DFT results

Within r²SCAN+rVV10, KNa2Li2Bi4 (I4/mmm) is found to have a magnetic moment of 0.00 Bohr magnetons per atom.